DFT results

At the B3LYP-D4/C-PCM level, the first intermediate in the aqueous oxidation of the Si-Ge bond of SiF3-Ge(SiH3)3 (a cluster model of SiGe) by peracetic acid (3 further explicit waters, etchant at 1 mol/L, multistep oxidation; at this point: adduct) shows a Si–Ge distance to the leaving group of 2.413 Å, an interatomic distance between Si and O in the new bond of 1.774 Å and an angle between the newly formed bond and the leaving-group bond of 84 deg.
At the B3LYP-D4/C-PCM level, the first transition state in the aqueous oxidation of the Si-Ge bond of SiH(GeH3)(OH)-GeH3 (a cluster model of SiGe) by H2O2 with HF (3 further explicit waters, etchant at 1 mol/L, its parts already together, multistep oxidation; at this point: Si-O forms and 5 H transfers) shows a Si–Ge distance to the leaving group of 2.395 Å, an absolute value of the imaginary frequency of 166 cm-1, a bond-forming Si–O distance of 2.081 Å and an attack angle relative to the bond to the leaving group of 90 deg.
At the B3LYP-D4/C-PCM level, the first transition structure for scission of the Si-Ge bond of Si(OH)F<sub>2</sub>-GeH<sub>3</sub>, a molecular model of SiGe, by the F⁻ ion in water (3 further explicit waters, etchant at 1 mol/L, associative path; at this point: Si-F forms) shows a Si–Ge distance to the leaving group of 2.372 Å, an absolute value of the imaginary frequency of 105 cm-1, a bond-forming Si–F distance of 2.369 Å and an attack angle relative to the bond to the leaving group of 77 deg.